crystal; space group; case; method; remark; formation energy [eV]
SnSi2Ge3; P3m1; neutral O interstitial, 24-atom cell, from the pure elements; r2SCAN; doubtful: it includes the strain energy of another functional's geometry; -2.3